DFT results

When a C atom (bonded to 3 H and N; one of 6 alike) of intact adsorbed As(NMe2)3 on adsorbate-free Cu(111) (coverage 1.14 per nm²) is calculated with r2SCAN on r2SCAN+rVV10 geometries (remark: the hole is probably overscreened in this small cell), the Bader charge of C with the core hole (hole charge included) is -0.77 e and the extra electrons in the adsorbate's Bader volumes with the core hole relative to the ground state (overestimate of charge transfer) is 0.51.